Calculations on a Ga atom (bonded to 5 O; 3.82 Å from the defect) at interstitial H (charge -1; as H on metal; nearest metals Ga at 1.5 Å, Ga at 2.3 Å, Ga at 2.9 Å, Ga at 3.3 Å and In at 3.4 Å) in amorphous In-Ga oxide (In:Ga = 1:5) with LAK on r²SCAN geometries (remark: such values missed their lab check; a learned potential made the glass; usually not the lowest form at this charge) yield a ⁷¹Ga C_Q of -16.1 MHz.
With r2SCAN, we obtain for a Ga atom (bonded to 4 O; 3.26 Å from the defect) at an O vacancy (charge +2; the missing O was bonded to 2 In and 1 Ga; nearest metals In at 2.3 Å, Ga at 2.7 Å, In at 2.8 Å, Ga at 3.1 Å and Ga at 3.3 Å) in amorphous InGaZnO_x (In/Ga/Zn molar ratio 1/4/1) (remark: such values missed their lab check; a learned potential made the glass) a ⁷¹Ga C_Q of 18.0 MHz and an electric-field-gradient (EFG) asymmetry η of 0.17.
With LAK on r²SCAN geometries, we obtain for a Ga atom (bonded to 4 O at 1.81 to 1.86 Å) (the higher in coupling of 2 such) in amorphous Ga-Zn oxide (Ga:Zn = 2:1) (defect-free, quenched sample 5) (remark: such values missed their lab check; a learned potential made the glass) a ⁷¹Ga C_Q of 10.8 MHz.
With HSE06 on r²SCAN geometries, we obtain for a Ga atom (neighbours O at 1.86, 1.96, 1.98 and 2.14 Å; H at 1.62 Å; nearest metal Ga at 3.07 Å; 1.62 Å from the defect) at interstitial H (charge -1; as H on metal; nearest metals Ga at 1.6 Å, Ga at 1.9 Å, Ga at 2.9 Å, Ga at 3.0 Å and Ga at 3.4 Å) in a-Ga2O3 (remark: such values missed their lab check; a learned potential made the glass; usually not the lowest form at this charge; includes a lasting rearrangement of the glass) a ⁷¹Ga C_Q of -31.9 MHz and an electric-field-gradient (EFG) asymmetry η of 0.78.
Calculations on a Ga atom (bonded to 4 O; 3.26 Å from the defect) at interstitial H (charge -1; as H on metal; nearest metals Zn at 1.7 Å, Ga at 1.7 Å, Zn at 2.5 Å, Ga at 2.9 Å and Ga at 3.1 Å) in amorphous gallium-zinc oxide (5:1 Ga:Zn) with r2SCAN (remark: such values missed their lab check; a learned potential made the glass; usually not the lowest form at this charge) yield a ⁷¹Ga C_Q of 13.8 MHz and an electric-field-gradient (EFG) asymmetry η of 0.43.
Calculations on a Ga atom (neighbours O at 1.87, 1.87, 1.87 and 1.99 Å; H at 1.78 Å; nearest metal In at 3.00 Å; 1.78 Å from the defect) at interstitial H (charge -1; as H on metal; nearest metals Ga at 1.8 Å, In at 2.0 Å, In at 2.7 Å, Ga at 3.2 Å and In at 3.4 Å) in amorphous indium-gallium oxide (1:2 In:Ga) with LAK on r²SCAN geometries (remark: such values missed their lab check; a learned potential made the glass; usually not the lowest form at this charge) yield a ⁷¹Ga C_Q of -17.0 MHz and an electric-field-gradient (EFG) asymmetry η of 0.20.
Calculations on a Ga atom (bonded to 4 O; to 5 O without the defect; 2.81 Å from the defect) at an O vacancy (charge +2; the missing O was bonded to 3 Ga; nearest metals Ga at 2.2 Å, Ga at 2.5 Å, Ga at 2.6 Å, Ga at 2.8 Å and Ga at 3.1 Å) in amorphous In-Ga oxide (In:Ga = 2:1) with HSE06 on r²SCAN geometries (remark: such values missed their lab check; a learned potential made the glass; the structure isn't a minimum in HSE06) yield a ⁷¹Ga C_Q of 34.6 MHz.